First-principles data

We ran r2SCAN+rVV10 on the etch step *AlF3 + HF(g) → *AlF3-F + H (on 1 O) (HF splitting its H-F bond) on fluorinated α-Al2O3(1-102), with 8.2 terminal F and 8.2 bridging F per nm² (1.22 nm² surface cell) (remark: a surface atom is also pulled from its site; other bonds change too; the product isn't quite the equation's; the surface is metastable, as it has a lower form) and found that its ZPE(product) − ZPE(separated reactants) is 0.12 eV.
When the As(Si)-V(O) complex in alpha-quartz SiO2 (P3_221) (net spin moment: 0 μB for charge +1, 1 μB for charge 0, metastable defect configuration for charge +1) is calculated with r2SCAN + one-dimensional multiphonon theory with HSE06 coupling (remark: such values missed their lab check badly, and real capture can be far faster), the direct NMP hole capture cross section, 300 K, charge state 0 is 6.7e-21 cm².
When a shorted capacitor of polar (Pca21) ZrO2 (001) between Ti-ended TiN(111) electrodes (8 cation planes thick, rock-salt TiN strained to fit the film, abrupt single-domain model, polarization counted from cubic fluorite, at the interface that the polarization points away from) is calculated with r2SCAN+rVV10 (remark: not checked against measurements), the interplanar distance from the film's interfacial cation layer to the nearest electrode plane is 2.77 Å, the out-of-plane buckling of the electrode's atomic layer adjacent to the film is 0.17 Å, the Bader charge per unit area of the electrode half nearer the interface is 5.90 e/nm², the mean O Bader charge (outermost O sites of the film) is -1.41 e and the maximum O–cation rumpling at the film's termination (positive for O outward) is 1.64 Å.
We ran HSE06 on r2SCAN geometries on an O atom (bonded to 1 In, 1 Ga and 1 Zn; 2.69 Å from the defect) at an O vacancy holding one H (charge -1; as H on metal; the missing O was bonded to 1 In, 1 Ga and 2 Zn; nearest metals Ga at 1.9 Å, Zn at 2.1 Å, In at 2.3 Å, Ga at 2.4 Å and Zn at 2.5 Å) in non-crystalline InGaZnO4 formed by cooling at 270 kelvin per picosecond (remark: such values missed their lab check; a learned potential made the glass; metals trap two of the electrons, and in HSE06 such forms are almost never as stable as charge +1) and found that its oxygen-17 quadrupolar coupling C_Q is 5.45 MHz.
When the reaction [CH3O3S]* + Hf(NMe2)4 → NMe2* + [CH3O3S]Hf(NMe2)3 (Hf(NMe2)4 = tetrakis(dimethylamido)hafnium) at a full inhibitor layer of methanesulfonic acid (bound by MeSO3H + NH2* → CH3SO3* + NH3; 3.4 per nm²), less one molecule per cell, on amorphous Si3N4 with 4.3×10¹⁴ cm⁻² NH2 and 4.3×10¹⁴ cm⁻² NH (1.16 nm² supercell) is calculated with optB88-vdW//r2SCAN+rVV10 (remark: not checked against measurements; an unconfirmed saddle; its edge-sharing tetrahedra may be unusually reactive; one patch of a glass that a learned potential made; the slab has a lower form), the ΔE_TS (vs. separated reactants) is 0.62 eV and the surface reaction barrier starting from the adsorbed state is 1.83 eV.
When the gas-phase reaction Se(vinyl)Cl → SeCl + vinyl is calculated with CCSD(T)//PBE0-D3(BJ) (remark: not checked against measurements), the reaction enthalpy for bond cleavage at 298 K is 299.3 kJ mol⁻¹.
When an O vacancy near the interface of HfO2/SiO2 on Si(001) (2.2 Å into the amorphous SiO2 from interface 1, the upper (001) face of Si against SiO2, at a site bonded to 2 Si) is calculated with HISS (remark: one site in one model; not converged with the cell's size; the same calculation in HSE06 missed its lab check), the effective correlation energy U for defect charge q = +1 is -0.19 eV.
When the gas-phase reaction Hf(CH3)2Cp2 + SiF(OSiH3)3 → Hf(CH3)Cp2F + Si(CH3)(OSiH3)3 (second reactant: a molecular model of a fluoride; surface modeled: silica) is calculated with r2SCAN-D4//ωB97X-D3(BJ) (remark: not checked against measurements), the ΔH_rxn at 298 K is -76.6 kJ mol⁻¹.
When a free-standing (101) film of 4 cation layers cut from polar orthorhombic (Pca21) HfO2 (polar axis c, with 1 × (OH⁻ added on the positive face and H⁺ added on the negative face) per 36 Å² cell) is calculated with one-shot HSE06 on r2SCAN+rVV10 orbitals and geometries (remark: not checked against measurements; sensitive to the arrangement of H; the k-mesh can miss a band edge), the electron affinity χ of the positively poled surface, referenced to the bulk conduction band minimum is 1.05 eV and the electron affinity from the bulk CBM at the negative polar surface is 1.18 eV.
When an O atom (neighbours Ga at 1.87 Å (which has 5 O), Ga at 1.88 Å (4 O), Ga at 1.96 Å (4 O); 2.87 Å from the defect) at an O vacancy (charge +2; the missing O was bonded to 2 In and 2 Ga; nearest metals Ga at 2.0 Å, In at 2.4 Å, In at 3.0 Å, Ga at 3.1 Å and In at 3.3 Å) in amorphous In-Ga oxide (In:Ga = 1:5) is calculated with DFT (r2SCAN) (remark: not checked against measurements; a learned potential made the glass; includes a lasting rearrangement of the glass; without the cell's charged background, about 0.2 eV higher per unit of positive charge; with the core hole its sign may differ), the initial-state ΔBE(O 1s) vs. the O mean in the defect-free film is 0.26 eV and the O 1s binding energy shift in the initial-state approximation, relative to the same atom without the defect is 0.76 eV.
When the gas-phase reaction Y(tfac)3 → Y(tfac)2 + tfac (tfac: trifluoroacetylacetonato) is calculated with r2SCAN-D4//PBE0-D3(BJ) (remark: not checked against measurements; the functionals disagree widely; the program warned about an electronic state), the reaction enthalpy for bond cleavage at 298 K is 454.9 kJ mol⁻¹.
When the gas-phase dissociative electron attachment e⁻ + AlMe2(hfac) → AlMe(hfac)⁻ + CH3 (hfac: hexafluoroacetylacetonato) is calculated with PBE0-D3(BJ)//ωB97X-D3(BJ) (remark: not checked against measurements; a ground state's spin is unsure), the thermochemical threshold at 0 K is 1.19 eV.
When gaseous HfF4(PMe3) (name: tetrafluoro(trimethylphosphine)hafnium) is calculated with ωB97X-D3(BJ), the center-to-ligand Hf-F separation is 1.930 Å, the Hf–P interatomic distance is 2.778 Å, the smallest ∠(F–Hf–F) is 99 deg, the ∠(F–Hf–F)_max is 118 deg, the F-Hf-P bond angle (min.) is 80 deg and the largest F–Hf–P bond angle is 179 deg.
We ran DFT (r2SCAN) on Al migration by the vacancy mechanism in ZrN (Fm-3m) (on N's site, paired with a vacancy of N, rich limits set by the pure elements or spontaneous vacancies, ignoring other compounds) (remark: this method missed its lab check; diffusion in real samples may be far faster) and found that its E_a for diffusion, equilibrium c_v, Zr-rich is 2.32 eV and its E_a for diffusion, equilibrium c_v, N-rich is 4.54 eV.
We ran scalar-relativistic r2SCAN on an isolated neutral Ga–W atom pair (different orbitals for different spins, lowest state found) and found that its S² expectation value at an internuclear distance of 0.35 Å is 0.76, its S² expectation value at an internuclear distance of 0.4 Å is 0.76, its S² expectation value at an internuclear distance of 0.45 Å is 0.76, its S² expectation value at an internuclear distance of 0.5 Å is 0.76, its S² expectation value at an internuclear distance of 0.6 Å is 0.76 and its S² expectation value at an internuclear distance of 0.7 Å is 0.76.
When tetragonal (P4mm) KNbO3(001) sandwiched between short-circuited Al(001) electrodes (16 cation planes thick, ending in NbO2 below and KO above, fcc Al strained to fit the film, abrupt single-domain model, polarized toward the top interface, planes counted from the interface that the polarization points away from) is calculated with r2SCAN+rVV10 (remark: not checked against measurements; an electrode reconstructed), the Fermi-level density of states of cation layer 1 is 0.35 per eV per cation, the Fermi-level density of states of cation layer 2 is 0.0066 per eV per cation, the Fermi-level density of states of cation layer 3 is 0.48 per eV per cation, the Fermi-level density of states of cation layer 4 is 0.0053 per eV per cation, the Fermi-level density of states of cation layer 5 is 0.30 per eV per cation and the Fermi-level density of states of cation layer 6 is 0.0041 per eV per cation.